a-InGaZnO (In:Ga:Zn = 1:3:2) with one O atom replaced by N, charge +1, as N bonded to an O, with O bonded to Ga at 1.91 Å, Zn at 2.06 Å, and N bonded to Ga at 1.93 Å, Ga at 1.97 Å, Ga at 1.97 Å by r²SCAN (remark: a learned potential made the glass) => O-N bond length 1.515 Å, highest harmonic wavenumber of the defect's atoms, with the host held 791 cm-1, Bader charge of that O -0.88 e, Bader charge of that N -0.94 e
substitutional N on the O site in amorphous In-Zn-O (In:Zn = 5:1), charge +1, as N bonded to an O, with O bonded to Zn at 2.06 Å, In at 2.30 Å, In at 2.44 Å, In at 2.61 Å, and N bonded to Zn at 1.97 Å, In at 2.21 Å, In at 2.43 Å by r²SCAN (remark: a learned potential made the glass) => O-N bond length 1.613 Å, highest harmonic wavenumber of the defect's atoms, with the host held 640 cm-1, Bader charge of that O -0.92 e, Bader charge of that N -0.93 e
N on O's site in amorphous In-Ga-Zn oxide (In:Ga:Zn = 2:3:1), charge +1, as N bonded to an O, with O bonded to In at 2.08 Å, Ga at 2.13 Å, and N bonded to Zn at 1.91 Å, Ga at 1.91 Å, In at 2.25 Å by r²SCAN (remark: a learned potential made the glass) => O-N bond length 1.523 Å, highest harmonic wavenumber of the defect's atoms, with the host held 831 cm-1, Bader charge of that O -0.87 e, Bader charge of that N -0.93 e
nitrogen-on-oxygen substitutional defect in InGaZnO4 (amorphous, low density, 5.24 g/cm³), charge +1, as N bonded to an O, with O bonded to In at 2.13 Å, In at 2.23 Å, and N bonded to Ga at 1.90 Å, In at 2.19 Å, In at 2.21 Å by r²SCAN (remark: a learned potential made the glass) => O-N bond length 1.554 Å, highest harmonic wavenumber of the defect's atoms, with the host held 781 cm-1, Bader charge of that O -0.88 e, Bader charge of that N -0.95 e
a-InGaZnO (In:Ga:Zn = 2:1:1) with one O atom replaced by N, charge +1, as N bonded to an O, with O bonded to In at 2.15 Å, In at 2.18 Å, and N bonded to Ga at 1.91 Å, Ga at 1.91 Å, In at 2.16 Å by r²SCAN (remark: a learned potential made the glass) => O-N bond length 1.500 Å, highest harmonic wavenumber of the defect's atoms, with the host held 829 cm-1, Bader charge of that O -0.90 e, Bader charge of that N -0.92 e